DFT results

With rev-vdW-DF2, we obtain for POF$_3$ on Ir(111) a shortest bond from adsorbate O to surface Ir of 2.12 Å, a shortest bond from adsorbate P to surface Ir of 2.30 Å, a O-P bond length within the adsorbate of 1.82 Å and a longest P-F bond length within the adsorbate of 1.63 Å.